HSE06 on r2SCAN geometries run on glassy InGaZnO4, O atom (bonded to 3 In and 1 Zn; 2.56 Å from the defect) at an O vacancy (charge 0; the missing O was bonded to 2 In and 2 Zn; nearest metals In at 1.4 Å, Zn at 1.8 Å, In at 2.4 Å, Zn at 2.8 Å and In at 3.8 Å) (remark: such values missed their lab check; a learned potential made the glass) finished: quadrupole coupling C_Q of ¹⁷O = 2.33 MHz
r2SCAN+rVV10 run on SiO2 with an amorphous structure, reaction Si-O + HF → Si-F + H-O of one molecule with one Si-O bond, attack on Si bonded to 4 O, cleaving one 1.65 Å bond to O that bridges 2 Si at 157°, site chosen for low product energy (remark: barely checked against measurements; a learned potential made the glass; probably about 0.2 eV too low, to judge by coupled cluster on molecules) finished: transition-state energy (relative to the free gas and the empty glass) = 0.58 eV, activation barrier (from the molecule's lowest state beside the bond) = 0.87 eV